{"compound": "AlMe3 adsorbed on bare wurtzite ZnO(10-10)", "system": "coverage 0.75 per nm², reacted: split into AlC2H6 (on O and Zn) and CH3 (on Zn), 1 Al-C bond opened", "method": "RPBE-D3//r2SCAN+rVV10", "remark": "not checked against measurements; counts from the monomer, though the vapour can be largely dimers; other products may be lower", "reactive adsorption energy from the gas (negative if exothermic) [eV]": -2.85}
{"compound": "Ta(NMe2)5 adsorbed on Ru(0001), with a full layer of H in fcc hollows", "system": "coverage 0.99 per nm², reacted: TaC10H31N5 (with H from the surface, unbound)", "method": "r2SCAN+rVV10", "remark": "not checked against measurements; other products may be lower", "reactive adsorption energy from the gas (negative if exothermic) [eV]": -1.33}
{"compound": "atomic N adsorbed on amorphous SiO2 with 4.1 Si-CH3 per nm²", "system": "coverage 0.69 per nm², reacted: CH3N (with CH3 from the surface, on Si)", "method": "HSE06-D3//r2SCAN+rVV10", "remark": "not checked against measurements; one small patch, and a learned potential made the glass; other products may be lower", "reactive adsorption energy from the gas (negative if exothermic) [eV]": -3.69}
{"compound": "MeCHO adsorbed on Si(100)-(2×1), with one OH and one H on each dimer, and every OH on the same side of the row", "system": "coverage 0.85 per nm², reacted: its O on 1 Si, 1 of its C on 1 Si, inserted into a surface bond, and in the surface 1 Si-Si bond opened", "method": "r2SCAN+rVV10", "remark": "not checked against measurements; other products may be lower", "reactive adsorption energy from the gas (negative if exothermic) [eV]": -1.79}
{"compound": "EtOH adsorbed on bare monoclinic HfO2(001)", "system": "coverage 0.95 per nm², reacted: split into C2H5O (on Hf) and H (on O), 1 O-H bond opened", "method": "HSE06-D3//r2SCAN+rVV10", "remark": "the surface is metastable, as it has a lower form; other products may be lower", "reactive adsorption energy from the gas (negative if exothermic) [eV]": -2.80}
{"compound": "SiH2Cl2 adsorbed on bare β-Ga2O3(010)", "system": "coverage 0.73 per nm², reacted: split into SiH2 (on O) and 2 × Cl (on Ga), 2 Si-Cl bonds opened", "method": "rev-vdW-DF2//r2SCAN+rVV10", "remark": "not checked against measurements; the surface is metastable, as it has a lower form; other products may be lower", "reactive adsorption energy from the gas (negative if exothermic) [eV]": -3.60}
{"compound": "InCl3 adsorbed on Si0.5Ge0.5(100)-(2×1), with one H on each dimer atom", "system": "coverage 0.82 per nm², reacted: its In on 1 Ge, 1 of its Cl on 1 Si, inserted into a surface bond, and in the surface 1 Ge-Si bond opened", "method": "ωB97M-V//r2SCAN+rVV10", "remark": "not checked against measurements; one random arrangement of the alloy; counts from the monomer, though the vapour can be largely dimers; other products may be lower", "reactive adsorption energy from the gas (negative if exothermic) [eV]": -1.20}
{"compound": "N* on a-Al2O3, OH density 7.2 nm⁻²", "system": "coverage 0.90 per nm², reacted: NH (with H from the surface, on O)", "method": "HSE06-D3//r2SCAN+rVV10", "remark": "not checked against measurements; one small patch, and a learned potential made the glass; the surface is metastable, as it has a lower form; other products may be lower", "reactive adsorption energy from the gas (negative if exothermic) [eV]": -2.26}
{"compound": "atomic N adsorbed on GaN(0001), with NH2 on three in four of the top Ga atoms and NH3 on the rest", "system": "coverage 0.95 per nm², reacted: N2H2 (with NH2 from the surface, on Ga)", "method": "r2SCAN+rVV10", "remark": "not checked against measurements; the slab has an unscreened polarization field; other products may be lower", "reactive adsorption energy from the gas (negative if exothermic) [eV]": -2.47}
{"compound": "Ge(100)-(2×1) with one OH and one H on each dimer (OH all on the same side of the row) and adsorbed O2", "system": "coverage 0.78 per nm², reacted: 2 of its O on 1 Ge, inserted into a surface bond, and in the surface 1 Ge-Ge bond opened", "method": "r2SCAN+rVV10", "remark": "not checked against measurements; other products may be lower", "reactive adsorption energy from the gas (negative if exothermic) [eV]": -1.54}
{"compound": "AlMe3 adsorbed on chlorinated rutile TiO2(110), with 2.6 terminal Cl and 2.6 bridging Cl per nm²", "system": "coverage 0.87 per nm², reacted: split into AlCH3 (on Cl and O) and C2H6 (unbound), 2 Al-C bonds opened and 1 C-C bond formed", "method": "HSE06-D3//r2SCAN+rVV10", "remark": "not checked against measurements; electrons probably enter the slab's conduction band, so it's sensitive to the cell and method; depends on the slab's thickness; counts from the monomer, though the vapour can be largely dimers; other products may be lower", "reactive adsorption energy from the gas (negative if exothermic) [eV]": -3.13}